Calculated properties

Q: What does r2SCAN give for an O atom (bonded to 2 In and 2 Zn; 3.32 Å from the defect) at interstitial H (charge -1; as a hydroxyl; nearest metals Zn at 2.5 Å, In at 2.7 Å, In at 2.7 Å, Zn at 3.1 Å and In at 3.3 Å) in amorphous InGaZnO4 of low density (5.24 g/cm³) (remark: such values missed their lab check; a learned potential made the glass; it may ionize in a larger cell; metals trap two of the electrons, and in HSE06 such forms are almost never as stable as charge +1; includes a lasting rearrangement of the glass)?
A: The nuclear quadrupole coupling constant C_Q of ¹⁷O is 3.98 MHz and the η (EFG) is 0.54.